Calculated properties

hexagonal CaPtGe (P63/mmc, #194) / MACE-MPA-0 (machine-learned potential) / formation enthalpy: -0.87 eV atom⁻¹